Computed values

AsCa2Fe2P3Rh2 (No. 5) by DFT-PBEsol → mean P–neighbor distance (5 nearest neighbors) 2.330 Å, mean As–neighbor distance (5 nearest neighbors) 2.418 Å